Relaxed structures from a DFT study of the aqueous cleavage of the Si-Ge bond of Si(GeH3)(OH)2-GeH3 (a cluster model of SiGe) by water; 1 further explicit water

They can include metastable forms and fragments. Learned potentials proposed many of the starting structures.

The reactants' complex (2 Ge, 12 H, 4 O and 1 Si atoms, singlet), relaxed in B3LYP-D4 in a continuum of water:
19
pbc="F F F"
O -0.359 -1.667 0.597
Si 0.637 -0.344 0.638
O 1.467 -0.167 -0.789
Ge -0.683 1.631 1.003
Ge 2.262 -0.736 2.344
O -2.187 -1.299 -1.378
O -0.401 0.358 -2.756
H -1.096 -1.613 -0.068
H 0.909 0.059 -1.571
H -1.611 1.918 -0.201
H -1.578 1.501 2.255
H 0.209 2.878 1.201
H 1.58 -0.892 3.719
H 3.076 -2.018 2.064
H 3.248 0.447 2.436
H -0.658 1.293 -2.79
H -2.952 -0.779 -1.087
H -1.664 -0.687 -1.944
H -0.199 0.118 -3.674

The products' complex (2 Ge, 12 H, 4 O and 1 Si atoms, singlet), relaxed in B3LYP-D4 in a continuum of water:
19
pbc="F F F"
O -1.785 1.468 -0.824
Si -1.69 0.534 0.534
O -3.229 0.7 1.104
Ge -1.131 -1.732 0.029
Ge 2.052 0.699 -1.967
O 1.713 -0.135 1.937
O -0.64 1.146 1.632
H -0.972 1.591 -1.338
H -3.446 0.289 1.954
H -2.161 -2.352 -0.939
H 0.259 -1.835 -0.627
H -1.111 -2.589 1.313
H 1.312 1.719 -1.084
H 2.77 -0.322 -1.066
H 1.042 -0.031 -2.867
H 1.549 -1.049 2.219
H 2.143 -0.223 1.071
H 3.089 1.433 -2.836
H 0.235 0.689 1.752

An intermediate (2 Ge, 12 H, 4 O and 1 Si atoms, singlet), relaxed in B3LYP-D4 in a continuum of water:
19
pbc="F F F"
O 0.712 1.576 0.313
Si 0.036 0.66 1.482
O 0.469 1.246 2.951
Ge -2.339 0.536 1.432
Ge -0.062 0.468 -2.715
O 1.823 -1.784 -0.801
O 0.708 -0.869 1.261
H 0.487 1.347 -0.642
H 1.406 1.401 3.156
H -2.858 -0.409 2.533
H -2.797 -0.002 0.063
H -2.956 1.931 1.647
H 0.437 0.822 -4.188
H -1.504 -0.044 -3.163
H 0.57 -1.032 -2.79
H 1.375 -1.397 0.062
H 2.732 -1.432 -0.86
H 1.312 -1.428 -1.601
H 0.45 -1.59 1.86
